We ran CCSD(T)//ωB97X-D3(BJ) on the gas-phase dissociative ionization e⁻ + SnF3(NH2) → SnF2(NH2)⁺ + F + 2 e⁻ (remark: not checked against measurements; a structure keeps a stray imaginary mode) and found that its thermochemical threshold at 0 K is 13.53 eV. When a free-standing 0.42 nm thick (100) film of TiN (space group Fm-3m) (2 atomic layers) is calculated with DFT-r2SCAN (remark: this method missed its lab check on elements' work functions), the work function is 2.47 eV. We ran r²SCAN+rVV10 on the clean GaAs(110) surface after uptake of 8.9 Cl atoms/nm² (1.35 nm² cell) (remark: a rebuilt layer, which a real surface needn't reach; this method missed its lab check on level shifts) and found that its change in vacuum level on surface modification, aligned to the potential in the slab interior is 0.93 eV. We ran r²SCAN+rVV10 on hexafluorobutadiene adsorbed on bare Co(0001) (coverage 1.19 per nm², intact) and found that its adsorbate net charge from Bader analysis is -1.06 e, its ΔΦ is 0.11 eV and its absolute Hirshfeld spin moment of the adsorbate is 0.20 μB.